First-principles data

NiBrCl (Cc, No. 9); rev-vdW-DF2; average distance from the Ni site to its 4 nearest neighbors: 2.249 Å
NiCd2ZnSe4 (Pm); PBE; average distance from the Ni site to its 4 nearest neighbors: 2.419 Å